1. gas-phase reaction Mo(NEtMe)6 + H2O → Mo(NEtMe)5(OH) + HNEtMe: transition-state theory on PBE0-D3(BJ) (remark: not checked against measurements; the barrier from the reactants' complex may be much higher) log10(k′/s⁻¹), with k′ the pseudo-first-order rate constant at 100 Pa co-reactant and 200 °C -20.8, log10(k′/s⁻¹), with k′ the pseudo-first-order rate constant at 100 Pa co-reactant and 300 °C -17.0, log10(k′/s⁻¹), with k′ the pseudo-first-order rate constant at 100 Pa co-reactant and 400 °C -14.3
2. gas-phase reaction ZrCl4 + NH3 → ZrCl3(NH2) + HCl: transition-state theory on ωB97M(2)//PBE0-D3(BJ) (remark: not checked against measurements; the saddle lies below the separated products; the barrier from the reactants' complex may be much higher) log10(k′/s⁻¹), with k′ the pseudo-first-order rate constant at 100 Pa co-reactant and 200 °C -5.0, log10(k′/s⁻¹), with k′ the pseudo-first-order rate constant at 100 Pa co-reactant and 300 °C -3.5, log10(k′/s⁻¹), with k′ the pseudo-first-order rate constant at 100 Pa co-reactant and 400 °C -2.5
3. gas-phase reaction Sb(NMe2)3 + HF → SbF(NMe2)2 + HNMe2: transition-state theory on PBE0-D3(BJ) (remark: not checked against measurements; the reactants first form a complex; the barrier from the reactants' complex may be much higher) log10(k′/s⁻¹), with k′ the pseudo-first-order rate constant at 100 Pa co-reactant and 300 °C 6.6, log10(k′/s⁻¹), with k′ the pseudo-first-order rate constant at 100 Pa co-reactant and 400 °C 6.0
4. gas-phase reaction Zr(NEt2)4 + H2S → Zr(NEt2)3(SH) + HNEt2: transition-state theory on PBE0-D3(BJ) (remark: not checked against measurements; the barrier from the reactants' complex may be much higher) log10(k′/s⁻¹), with k′ the pseudo-first-order rate constant at 100 Pa co-reactant and 200 °C 2.0, log10(k′/s⁻¹), with k′ the pseudo-first-order rate constant at 100 Pa co-reactant and 300 °C 1.9, log10(k′/s⁻¹), with k′ the pseudo-first-order rate constant at 100 Pa co-reactant and 400 °C 1.8
5. gas-phase reaction VCl4 + NH3 → VCl3(NH2) + HCl: transition-state theory on ωB97M(2)//PBE0-D3(BJ) (remark: not checked against measurements; the barrier from the reactants' complex may be much higher) log10(k′/s⁻¹), with k′ the pseudo-first-order rate constant at 100 Pa co-reactant and 200 °C -5.8, log10(k′/s⁻¹), with k′ the pseudo-first-order rate constant at 100 Pa co-reactant and 300 °C -4.2, log10(k′/s⁻¹), with k′ the pseudo-first-order rate constant at 100 Pa co-reactant and 400 °C -3.1
6. gas-phase reaction In(OMe)3 + NH3 → In(NH2)(OMe)2 + MeOH: transition-state theory on ωB97M(2)//PBE0-D3(BJ) (remark: not checked against measurements; the saddle lies below the separated products; the reactants first form a complex; the barrier from the reactants' complex may be much higher) log10(k′/s⁻¹), with k′ the pseudo-first-order rate constant at 100 Pa co-reactant and 200 °C 6.7, log10(k′/s⁻¹), with k′ the pseudo-first-order rate constant at 100 Pa co-reactant and 300 °C 6.0, log10(k′/s⁻¹), with k′ the pseudo-first-order rate constant at 100 Pa co-reactant and 400 °C 5.5
7. gas-phase reaction BEt3 + HF → BEt2F + C2H6: transition-state theory on PBE0-D3(BJ) (remark: not checked against measurements; the barrier from the reactants' complex may be much higher) log10(k′/s⁻¹), with k′ the pseudo-first-order rate constant at 100 Pa co-reactant and 200 °C -4.8, log10(k′/s⁻¹), with k′ the pseudo-first-order rate constant at 100 Pa co-reactant and 300 °C -3.4, log10(k′/s⁻¹), with k′ the pseudo-first-order rate constant at 100 Pa co-reactant and 400 °C -2.5
8. gas-phase reaction GeCl4 + H2O → GeCl3(OH) + HCl: transition-state theory on ωB97M(2)//PBE0-D3(BJ) (remark: not checked against measurements; the barrier from the reactants' complex may be much higher) log10(k′/s⁻¹), with k′ the pseudo-first-order rate constant at 100 Pa co-reactant and 200 °C -7.8, log10(k′/s⁻¹), with k′ the pseudo-first-order rate constant at 100 Pa co-reactant and 300 °C -5.9, log10(k′/s⁻¹), with k′ the pseudo-first-order rate constant at 100 Pa co-reactant and 400 °C -4.5
9. gas-phase reaction B(OtBu)3 + H2O → B(OH)(OtBu)2 + tBuOH: transition-state theory on ωB97M-V//PBE0-D3(BJ) (remark: not checked against measurements; the barrier from the reactants' complex may be much higher) log10(k′/s⁻¹), with k′ the pseudo-first-order rate constant at 100 Pa co-reactant and 200 °C -8.4, log10(k′/s⁻¹), with k′ the pseudo-first-order rate constant at 100 Pa co-reactant and 300 °C -6.5, log10(k′/s⁻¹), with k′ the pseudo-first-order rate constant at 100 Pa co-reactant and 400 °C -5.2
10. gas-phase reaction Si(OMe)4 + H2O → Si(OH)(OMe)3 + MeOH: transition-state theory on r2SCAN-D4//PBE0-D3(BJ) (remark: not checked against measurements; the barrier from the reactants' complex may be much higher) log10(k′/s⁻¹), with k′ the pseudo-first-order rate constant at 100 Pa co-reactant and 200 °C -7.2, log10(k′/s⁻¹), with k′ the pseudo-first-order rate constant at 100 Pa co-reactant and 300 °C -5.5, log10(k′/s⁻¹), with k′ the pseudo-first-order rate constant at 100 Pa co-reactant and 400 °C -4.4
11. the gas-phase reaction TeF2 + NH3 → TeF(NH2) + HF: transition-state theory on ωB97M(2)//PBE0-D3(BJ) (remark: not checked against measurements; the barrier from the reactants' complex may be much higher) log10(k′/s⁻¹), with k′ the pseudo-first-order rate constant at 100 Pa co-reactant and 200 °C -5.3, log10(k′/s⁻¹), with k′ the pseudo-first-order rate constant at 100 Pa co-reactant and 300 °C -4.0, log10(k′/s⁻¹), with k′ the pseudo-first-order rate constant at 100 Pa co-reactant and 400 °C -3.0
12. gas-phase reaction AlEt2Cl + NH3 → AlEtCl(NH2) + C2H6: transition-state theory on CCSD(T)//PBE0-D3(BJ) (remark: not checked against measurements; the barrier from the reactants' complex may be much higher) log10(k′/s⁻¹), with k′ the pseudo-first-order rate constant at 100 Pa co-reactant and 200 °C 0.3, log10(k′/s⁻¹), with k′ the pseudo-first-order rate constant at 100 Pa co-reactant and 300 °C 0.7, log10(k′/s⁻¹), with k′ the pseudo-first-order rate constant at 100 Pa co-reactant and 400 °C 0.9
13. gas-phase reaction Sn(NMe2)4 + NH3 → Sn(NH2)(NMe2)3 + HNMe2: transition-state theory on ωB97M-V//PBE0-D3(BJ) (remark: not checked against measurements; the barrier from the reactants' complex may be much higher) log10(k′/s⁻¹), with k′ the pseudo-first-order rate constant at 100 Pa co-reactant and 200 °C -1.8, log10(k′/s⁻¹), with k′ the pseudo-first-order rate constant at 100 Pa co-reactant and 300 °C -1.0, log10(k′/s⁻¹), with k′ the pseudo-first-order rate constant at 100 Pa co-reactant and 400 °C -0.3
14. gas-phase reaction B(OMe)3 + HF → BF(OMe)2 + MeOH: transition-state theory on PBE0-D3(BJ) (remark: not checked against measurements; the barrier from the reactants' complex may be much higher) log10(k′/s⁻¹), with k′ the pseudo-first-order rate constant at 100 Pa co-reactant and 200 °C -4.4, log10(k′/s⁻¹), with k′ the pseudo-first-order rate constant at 100 Pa co-reactant and 300 °C -3.1, log10(k′/s⁻¹), with k′ the pseudo-first-order rate constant at 100 Pa co-reactant and 400 °C -2.2
15. gas-phase reaction HfCp(NMe2)3 + NH3 → HfCp(NH2)(NMe2)2 + HNMe2: transition-state theory on r2SCAN-D4//PBE0-D3(BJ) (remark: not checked against measurements; the barrier from the reactants' complex may be much higher) log10(k′/s⁻¹), with k′ the pseudo-first-order rate constant at 100 Pa co-reactant and 200 °C -1.7, log10(k′/s⁻¹), with k′ the pseudo-first-order rate constant at 100 Pa co-reactant and 300 °C -1.1, log10(k′/s⁻¹), with k′ the pseudo-first-order rate constant at 100 Pa co-reactant and 400 °C -0.6
16. gas-phase reaction Al(iPr-amd)3 + H2O → Al(OH)(iPr-amd)2 + HiPr-amd, iPr-amd: N,N'-diisopropylacetamidinato: transition-state theory on ωB97M-V//PBE0-D3(BJ) (remark: not checked against measurements; the barrier from the reactants' complex may be much higher) log10(k′/s⁻¹), with k′ the pseudo-first-order rate constant at 100 Pa co-reactant and 200 °C -3.8, log10(k′/s⁻¹), with k′ the pseudo-first-order rate constant at 100 Pa co-reactant and 300 °C -2.8, log10(k′/s⁻¹), with k′ the pseudo-first-order rate constant at 100 Pa co-reactant and 400 °C -2.1